{"compound": "amorphous In-Ga-Zn oxide (In:Ga:Zn = 2:1:1)", "system": "O atom (bonded to 2 In and 1 Ga at 1.93 to 2.17 Å), defect-free, quenched sample 1", "method": "r2SCAN with semicore states", "remark": "such values missed their lab check; a learned potential made the glass", "C_Q(¹⁷O) [MHz]": 2.86}
{"compound": "amorphous InGaZnO4 quenched at 3 K/ps", "system": "O atom (bonded to 2 In and 2 Zn; 3.25 Å from the defect) at an O vacancy holding one H (charge -1; as H on metal; the missing O was bonded to 2 In, 1 Ga and 1 Zn; nearest metals Zn at 1.7 Å, Ga at 1.7 Å, In at 2.0 Å, In at 2.3 Å and Zn at 3.2 Å)", "method": "HSE06 on r2SCAN geometries", "remark": "such values missed their lab check; a learned potential made the glass; it may ionize in a larger cell; metals trap two of the electrons, and in HSE06 such forms are almost never as stable as charge +1", "C_Q(¹⁷O) [MHz]": 3.00}
{"compound": "non-crystalline Ga-Zn oxide of metal composition Ga:Zn = 1:1", "system": "O atom (bonded to 3 Ga and 1 Zn; to 2 Ga and 1 Zn without the defect; 2.18 Å from the defect) at an O vacancy (charge +2; the missing O was bonded to 2 Ga and 1 Zn; nearest metals Ga at 1.9 Å, Ga at 2.0 Å, Zn at 2.2 Å, Zn at 3.1 Å and Ga at 3.2 Å)", "method": "LAK on r2SCAN geometries", "remark": "such values missed their lab check; a learned potential made the glass", "C_Q(¹⁷O) [MHz]": -3.24}
{"compound": "amorphous In-Ga oxide (In:Ga = 3:1)", "system": "O atom (bonded to 2 In and 1 Ga at 1.78 to 2.11 Å), defect-free, quenched sample 4", "method": "HSE06 on r2SCAN geometries", "remark": "such values missed their lab check; a learned potential made the glass", "C_Q(¹⁷O) [MHz]": 4.98}
{"compound": "non-crystalline In-Ga oxide of metal composition In:Ga = 1:5", "system": "O atom (bonded to 3 Ga; 2.84 Å from the defect) at an O vacancy holding one H (charge +1; as H on metal; the missing O was bonded to 1 In and 2 Ga; nearest metals Ga at 1.8 Å, In at 2.2 Å, Ga at 2.3 Å, Ga at 3.4 Å and Ga at 3.7 Å)", "method": "HSE06 on r2SCAN geometries", "remark": "such values missed their lab check; a learned potential made the glass", "C_Q(¹⁷O) [MHz]": 6.02}
{"compound": "amorphous In-Ga-Zn oxide (In:Ga:Zn = 2:1:2)", "system": "O atom (bonded to 1 Ga and 2 Zn; 3.18 Å from the defect) at an O vacancy (charge 0; the missing O was bonded to 2 In and 2 Zn; nearest metals Zn at 1.8 Å, In at 1.9 Å, Zn at 2.2 Å, In at 2.5 Å and In at 2.9 Å)", "method": "r²SCAN", "remark": "such values missed their lab check; a learned potential made the glass; it may ionize in a larger cell", "C_Q(¹⁷O) [MHz]": 4.33, "quadrupole asymmetry parameter η": 0.23}
{"compound": "a-InGaZnO (In:Ga:Zn = 5:1:3)", "system": "O atom (bonded to 1 In and 2 Zn; to 1 In and 3 Zn without the defect; 3.22 Å from the defect) at an O vacancy holding one H (charge -1; as H on metal; the missing O was bonded to 1 Ga and 2 Zn; nearest metals In at 1.6 Å, In at 1.8 Å, Zn at 1.9 Å, Zn at 3.5 Å and In at 3.6 Å)", "method": "HSE06 on r2SCAN geometries", "remark": "such values missed their lab check; a learned potential made the glass; it may ionize in a larger cell; metals trap two of the electrons, and in HSE06 such forms are almost never as stable as charge +1; the sign means little, as η is near 1", "C_Q(¹⁷O) [MHz]": 4.57}
{"compound": "amorphous In-Ga-Zn oxide (In:Ga:Zn = 3:1:1)", "system": "O atom (bonded to 1 In, 1 Ga and 2 Zn; 2.85 Å from the defect) at interstitial H (charge +1; as a hydroxyl; nearest metals Ga at 2.4 Å, Zn at 2.7 Å, Zn at 2.8 Å, Zn at 2.9 Å and Ga at 3.0 Å)", "method": "r²SCAN", "remark": "such values missed their lab check; a learned potential made the glass", "C_Q(¹⁷O) [MHz]": 2.87, "quadrupole asymmetry parameter η": 0.51}
{"compound": "a-InGaZnO (In:Ga:Zn = 3:1:2)", "system": "O atom (bonded to 3 In and 1 Ga; 2.98 Å from the defect) at interstitial H (charge -1; as H on metal; nearest metals Ga at 1.7 Å, In at 1.9 Å, Zn at 2.2 Å, Ga at 3.0 Å and In at 3.4 Å)", "method": "HSE06 on r2SCAN geometries", "remark": "such values missed their lab check; a learned potential made the glass; the structure isn't a minimum in HSE06; usually not the lowest form at this charge", "C_Q(¹⁷O) [MHz]": 2.91}
{"compound": "a-InGaZnO (In:Ga:Zn = 4:2:3)", "system": "O atom (bonded to 2 In and 2 Zn; 2.94 Å from the defect) at interstitial H (charge -1; as a hydroxyl; nearest metals In at 2.4 Å, In at 2.5 Å, Ga at 2.9 Å, Ga at 2.9 Å and In at 3.1 Å)", "method": "r²SCAN", "remark": "such values missed their lab check; a learned potential made the glass; it may ionize in a larger cell; metals trap two of the electrons, and in HSE06 such forms are almost never as stable as charge +1; includes a lasting rearrangement of the glass; the sign means little, as η is near 1", "C_Q(¹⁷O) [MHz]": 1.71, "quadrupole asymmetry parameter η": 0.90}
{"compound": "non-crystalline In-Zn oxide of metal composition In:Zn = 1:1", "system": "O atom (bonded to 2 In and 2 Zn; 3.33 Å from the defect) at an O vacancy (charge 0; the missing O was bonded to 2 In and 1 Zn; nearest metals In at 1.7 Å, Zn at 1.7 Å, In at 1.8 Å, Zn at 3.4 Å and Zn at 3.5 Å)", "method": "LAK on r2SCAN geometries", "remark": "such values missed their lab check; a learned potential made the glass; the sign means little, as η is near 1", "C_Q(¹⁷O) [MHz]": -2.59}
{"compound": "non-crystalline In-Zn oxide of metal composition In:Zn = 1:5", "system": "O atom (neighbours Zn at 1.93 Å (which has 4 O), Zn at 1.95 Å (3 O), In at 2.01 Å (5 O); 2.89 Å from the defect) at an O vacancy holding one H (charge +1; as H on metal; the missing O was bonded to 4 Zn; nearest metals Zn at 1.8 Å, Zn at 1.8 Å, Zn at 2.4 Å, Zn at 2.9 Å and Zn at 3.1 Å)", "method": "LAK on r2SCAN geometries", "remark": "such values missed their lab check; a learned potential made the glass; the sign means little, as η is near 1", "C_Q(¹⁷O) [MHz]": 3.71, "quadrupole asymmetry parameter η": 0.98}
{"compound": "amorphous In-Ga-Zn oxide (In:Ga:Zn = 5:1:6)", "system": "O atom (bonded to 3 In and 1 Zn; 3.88 Å from the defect) at interstitial H (charge -1; as a hydroxyl; nearest metals Zn at 2.4 Å, Zn at 2.5 Å, In at 2.7 Å, Zn at 2.9 Å and Zn at 3.3 Å)", "method": "r²SCAN", "remark": "such values missed their lab check; a learned potential made the glass; it may ionize in a larger cell; metals trap two of the electrons, and in HSE06 such forms are almost never as stable as charge +1; the sign means little, as η is near 1", "C_Q(¹⁷O) [MHz]": 3.36, "quadrupole asymmetry parameter η": 0.95}
{"compound": "amorphous In-Zn oxide (In:Zn = 5:1)", "system": "O atom (bonded to 4 In; 2.80 Å from the defect) at an O vacancy holding two H (charge +2; as one H on metal and a hydroxyl; the missing O was bonded to 3 In; nearest metals In at 2.1 Å, In at 2.1 Å, In at 2.3 Å, In at 3.4 Å and In at 3.6 Å)", "method": "LAK on r2SCAN geometries", "remark": "such values missed their lab check; a learned potential made the glass; includes a lasting rearrangement of the glass", "C_Q(¹⁷O) [MHz]": 1.18}
{"compound": "amorphous In-Ga-Zn oxide (In:Ga:Zn = 4:1:1)", "system": "O atom (bonded to 3 In and 1 Zn; 3.96 Å from the defect) at an O vacancy holding two H (charge +2; as one H on metal and a hydroxyl; the missing O was bonded to 2 In, 1 Ga and 1 Zn; nearest metals In at 1.6 Å, Ga at 2.4 Å, In at 2.5 Å, Zn at 2.8 Å and In at 3.7 Å)", "method": "r²SCAN", "remark": "such values missed their lab check; a learned potential made the glass", "C_Q(¹⁷O) [MHz]": 1.46, "quadrupole asymmetry parameter η": 0.23}
{"compound": "am-In2O3", "system": "O atom (bonded to 4 In; 3.18 Å from the defect) at interstitial H (charge -1; as H on metal; nearest metals In at 1.8 Å, In at 2.0 Å, In at 3.1 Å, In at 3.4 Å and In at 3.4 Å)", "method": "LAK on r2SCAN geometries", "remark": "such values missed their lab check; a learned potential made the glass; usually not the lowest form at this charge; includes a lasting rearrangement of the glass", "C_Q(¹⁷O) [MHz]": 2.01}
{"compound": "non-crystalline In-Zn oxide of metal composition In:Zn = 1:3", "system": "O atom (bonded to 2 In and 2 Zn; 3.15 Å from the defect) at interstitial H (charge -1; as a hydroxyl; nearest metals Zn at 2.2 Å, In at 2.4 Å, Zn at 2.5 Å, In at 2.6 Å and Zn at 2.6 Å)", "method": "r²SCAN", "remark": "such values missed their lab check; a learned potential made the glass; it may ionize in a larger cell; metals trap two of the electrons, and in HSE06 such forms are almost never as stable as charge +1; includes a lasting rearrangement of the glass", "C_Q(¹⁷O) [MHz]": 3.47, "quadrupole asymmetry parameter η": 0.34}
{"compound": "amorphous Ga2O3", "system": "O atom (bonded to 3 Ga; 2.26 Å from the defect) at an O vacancy (charge +2; the missing O was bonded to 4 Ga; nearest metals Ga at 1.9 Å, Ga at 2.1 Å, Ga at 2.4 Å, Ga at 2.6 Å and Ga at 3.1 Å)", "method": "HSE06 on r2SCAN geometries", "remark": "such values missed their lab check; a learned potential made the glass", "C_Q(¹⁷O) [MHz]": 2.86}
{"compound": "non-crystalline In-Zn oxide of metal composition In:Zn = 1:2", "system": "O atom (bonded to 3 In and 1 Zn; 3.51 Å from the defect) at interstitial H (charge -1; as a hydroxyl; nearest metals Zn at 2.4 Å, Zn at 2.5 Å, In at 2.6 Å, In at 2.6 Å and In at 2.8 Å)", "method": "r²SCAN", "remark": "such values missed their lab check; a learned potential made the glass; it may ionize in a larger cell; metals trap two of the electrons, and in HSE06 such forms are almost never as stable as charge +1; includes a lasting rearrangement of the glass", "C_Q(¹⁷O) [MHz]": 2.20, "quadrupole asymmetry parameter η": 0.60}
{"compound": "amorphous In-Ga-Zn oxide (In:Ga:Zn = 3:2:1)", "system": "O atom (neighbours Ga at 1.84 Å (which has 4 O), Ga at 2.10 Å (5 O), In at 2.26 Å (5 O), In at 2.43 Å (6 O); 3.83 Å from the defect) at an O vacancy holding one H (charge +1; as H on metal; the missing O was bonded to 2 In and 1 Zn; nearest metals In at 1.9 Å, Zn at 2.3 Å, In at 2.6 Å, Ga at 2.9 Å and Ga at 3.3 Å)", "method": "LAK on r2SCAN geometries", "remark": "such values missed their lab check; a learned potential made the glass; includes a lasting rearrangement of the glass", "C_Q(¹⁷O) [MHz]": 1.48, "quadrupole asymmetry parameter η": 0.50}
{"compound": "non-crystalline In-Ga oxide of metal composition In:Ga = 2:1", "system": "O atom (bonded to 2 In and 2 Ga at 1.88 to 2.38 Å), undefected host, quenched structure no. 1", "method": "HSE06 on r2SCAN geometries", "remark": "such values missed their lab check; a learned potential made the glass", "C_Q(¹⁷O) [MHz]": -2.11}
{"compound": "a-InGaZnO (In:Ga:Zn = 1:2:1)", "system": "O atom (bonded to 1 In, 2 Ga and 1 Zn; 2.86 Å from the defect) at an O vacancy holding one H (charge +1; as H on metal; the missing O was bonded to 1 In and 2 Ga; nearest metals Ga at 1.9 Å, In at 2.0 Å, Ga at 2.9 Å, In at 3.1 Å and Zn at 3.3 Å)", "method": "HSE06 on r2SCAN geometries", "remark": "such values missed their lab check; a learned potential made the glass; includes a lasting rearrangement of the glass", "C_Q(¹⁷O) [MHz]": 2.46}
{"compound": "amorphous In-Ga-Zn oxide (In:Ga:Zn = 10:1:1)", "system": "O atom (bonded to 4 In; 2.75 Å from the defect) at an O vacancy holding two H (charge +2; as one H on metal and a hydroxyl; the missing O was bonded to 4 In; nearest metals In at 2.1 Å, In at 2.2 Å, In at 2.3 Å, In at 2.3 Å and In at 3.4 Å)", "method": "HSE06 on r2SCAN geometries", "remark": "such values missed their lab check; a learned potential made the glass", "C_Q(¹⁷O) [MHz]": -1.51}
{"compound": "a-InGaZnO (In:Ga:Zn = 2:2:1)", "system": "O atom (bonded to 2 In and 2 Zn; 3.15 Å from the defect) at interstitial H (charge -1; as H on metal; nearest metals In at 1.9 Å, In at 1.9 Å, Zn at 3.0 Å, Ga at 3.3 Å and In at 3.4 Å)", "method": "LAK on r2SCAN geometries", "remark": "such values missed their lab check; a learned potential made the glass; usually not the lowest form at this charge", "C_Q(¹⁷O) [MHz]": 2.64}